Computed values

compound & symmetry & case & method & remark & result \\
\hline
bromellite (BeO) & - & substitutional P on the Be site, +3 charge state, 1 × 10²⁰ defects per cm³, excluding scattering by free carriers, isotropic average & PBEsol (partly with r2SCAN force constants) + T-matrix and Boltzmann transport & the same calculation in r2SCAN missed its lab check on dopants that give free carriers; the defect's scattering is probably a little low; from a small supercell, whose images affect the defect strongly; the force constants are rough & lattice thermal conductivity at 300 K with defect scattering from force-constant changes only 172 W/m-K \\
InFCl + Cl⁺ dissociation channel of isolated InFCl$_2$⁺ & - & - & ωB97M-V//ωB97X-D3(BJ) & not checked against measurements & dissociation energy (T = 0 K) 5.29 eV \\
amorphous InGaZnO4 (cooled at 3 K/ps) & - & Ga atom (neighbours O at 1.79, 1.84, 1.89 and 1.95 Å; H at 2.09 Å; nearest metal Ga at 2.90 Å; 2.09 Å from the defect) at interstitial H (charge 0; as H on metal; nearest metals Zn at 1.8 Å, Ga at 2.1 Å, Ga at 2.4 Å, Ga at 2.6 Å and Ga at 3.3 Å) & r2SCAN meta-GGA & a learned potential made the glass; the structure isn't a minimum in HSE06; this method's Ga and In couplings were 30 to 70% too small in two measured radicals; the isotropic part lacks core polarization; this form is never the stable one in HSE06 & ⁶⁹Ga Fermi-contact hyperfine constant -102 MHz; smallest-magnitude principal value of the ⁶⁹Ga hyperfine tensor -97.0 MHz; ⁶⁹Ga hyperfine tensor eigenvalue of second-largest magnitude -104 MHz; principal ⁶⁹Ga HFCC (largest in magnitude) -105 MHz \\
W (110), bare & - & reaction Hf(NMe2)4 → C8H23HfN4* + H* (by C-H scission; Hf(NMe2)4 = tetrakis(dimethylamido)hafnium) at a full inhibitor layer of N,N-dimethylaniline (bound by PhNMe2 → C8H10N* + ½ H2; 2.0 per nm²), less one molecule per cell,, in-plane cell area 1.48 nm², pressure of the gas 10 Pa & transition-state theory on optB88-vdW//r2SCAN+rVV10 & not checked against measurements; assumes that the H is carried off; with estimated vibrations & log10 of the site-normalized net reaction rate in s⁻¹ at 150 °C, with competing channels neglected -1.2; log10 of the site-normalized net reaction rate in s⁻¹ at 250 °C, with competing channels neglected -2.3; log10 of the site-normalized net reaction rate in s⁻¹ at 350 °C, with competing channels neglected -3.0 \\
SiMe2(NMe2)2 adsorbed on hydroxylated monoclinic ZrO2(-111), with 4.5 bridging OH per nm² & - & adsorbed without dissociation, 0.75/nm² & r2SCAN+rVV10 & a bond of the surface opens & distortion energy of the surface on adsorption 0.64 eV; adsorbate strain energy (distortion/interaction analysis) 0.73 eV; interaction energy of the strained adsorbate and surface in the distortion/interaction analysis -2.74 eV; nonlocal dispersion contribution to the adsorption energy -0.79 eV \\
atomic O on the Ru/Si-terminated CsCl-type RuSi(110) surface & - & O at 1.4 at./nm², strongest binding site & BEEF-vdW on rescaled rev-vdW-DF2 geometries & the same calculation in rev-vdW-DF2 missed its lab check on pure metals & O adsorption energy E$_{ads}$ referenced to gas-phase H$_2$O minus H$_2$ (negative values are exothermic) -0.07 eV \\
cleavage of the Co(CO)$_3$–SiCl$_3$ bond in gas-phase Co(SiCl$_3$)(CO)$_3$ & - & - & PBE0-D3(BJ)//ωB97X-D3(BJ) & not checked against measurements; the double hybrid and the other functionals disagree & bond dissociation energy (BDE) at 0 K 2.13 eV \\
diamond-cubic Ge & - & Ir substitutional, total magnetic moment 1 μB for q = 0 and 0 μB for q = -1 & HSE06 + one-dimensional multiphonon theory & the spin is unsure; from an extrapolated curve; other routes probably dominate; such values missed their lab check badly, and real capture can be far faster & σ$_p$(T = 300 K) for direct multiphonon capture of a hole at a defect of charge -1 1.3e-15 cm²; σ$_p$(T = 150 K) for direct multiphonon capture of a hole at a defect of charge -1 4.1e-17 cm²; σ$_p$(T = 450 K) for direct multiphonon capture of a hole at a defect of charge -1 4.6e-15 cm²; hole capture coefficient C$_p$ at 300 K by direct multiphonon capture, initial charge state -1 2.4e-08 cm³/s; local Arrhenius activation energy of the cross-section for capturing a hole at charge -1, near 300 K 0.10 eV \\
SiCl$_2$N(CH$_3$)$_2$* → N(CH$_3$)$_2$* + SiCl$_2$* on Si-terminated NiSi$_2$(111) & - & - & r2SCAN+rVV10//rev-vdW-DF2 & the same calculation in rev-vdW-DF2 missed its lab check & intrinsic activation energy of the surface step, from the adsorbed reactant 0.51 eV \\
hexagonal GaV$_2$C & #194 & (0001) single crystal, in-plane transport perpendicular to [11-20], fully diffuse surface scattering (p = 0) & r2SCAN + a Boltzmann size-effect model & not checked against measurements; its bulk resistivity comes from a calculation that missed its lab check & ρ$_{film}$ (5 nm, 295 K) 22.8 μΩ·cm; ρ$_{film}$ (10 nm, 295 K) 20.1 μΩ·cm; ρ$_{film}$ (20 nm, 295 K) 18.7 μΩ·cm \\
Sn substituting for Ga, with F added, near the a-Al$_2$O$_3$/a-InGaZnO$_4$ interface & - & in the amorphous InGaZnO$_4$, 0.6 Å away from interface 1 & HISS & one site in one model; includes a wider rearrangement of the stack; not checked against measurements & binding energy with respect to atomic F (positive = exothermic binding), q = +1 → +1 0.81 eV; binding energy E$_b$ referenced to an isolated F atom, positive for a bound state, for the Fermi level at the valence band maximum of amorphous InGaZnO$_4$ 2.76 eV \\
4H-SiC & - & Rh interstitial defect, total magnetic moment 1 μB for q = +2 and 2 μB for q = +1 & HISS & the spin is unsure; such values missed their lab check & vertical emission energy for recombination of a conduction band electron with the defect in charge state +2 1.89 eV; vertical defect-to-conduction-band transition energy, initial charge +1 2.87 eV; vertical luminescence energy for valence-band hole capture, initial defect charge +1 0.81 eV; vertical photoionisation energy for hole release from charge state +2 1.79 eV \\
orthorhombic Si$_2$CN$_4$ & #41 & substitutional P on the Si site & r2SCAN meta-GGA & - & closest phosphorus–nitrogen distance, charge state +1 1.60 angstrom; off-centre displacement of the P atom at charge +1 0.03 angstrom; closest phosphorus–nitrogen distance, charge state -1 1.73 angstrom; off-centre displacement of the P atom at charge -1 0.48 angstrom \\
gas-phase dissociation RhCp(CO)(py)⁺ → RhCp(py)⁺ (rearranged) + CO & - & py: pyridine & ωB97M-V//ωB97X-D3(BJ) & not checked against measurements & dissociation energy (T = 0 K) 1.53 eV \\
an intermediate of the gas-phase ligand exchange Pt(MeCp)(CH3)3 + AlH3 → PtH(CH3)3 + AlH2(MeCp) & - & singlet, with both the old and the new bonds & ωB97X-D3(BJ) & - & entropy with respect to the infinitely separated reactants (298 K, 1 bar) -166.6 J/(mol K); Pt···Al separation in the additional bonding contact between the reactants 2.42 angstrom; Mayer bond order of the extra platinum–aluminum bond connecting the two reactant fragments 0.52; Pt···H separation in the additional bonding contact between the reactants 1.75 angstrom; Mayer bond order of the extra platinum–hydrogen bond connecting the two reactant fragments 0.44; Σq_Hirshfeld (atoms of reactant 1) 0.01 e \\
diffusion of the Co self-interstitial along the coincidence interface of B20 CoSi(001) with two sheets of graphene & - & surface cell ratio 4:15, relative rotation 15°, residual graphene strain 0.8% / -3% & r2SCAN+rVV10 & the same calculation in r2SCAN missed its lab check; an idealized interface; the host has moments that may be an artifact; not relaxed in its magnetic state; a lower path may exist; the interface was relaxed in a higher electronic state & migration barrier along [010] 0.76 eV; excess migration barrier over bulk for the easiest direction -0.65 eV; migration barrier in the easiest direction minus the bulk's, plus the segregation energy -4.93 eV \\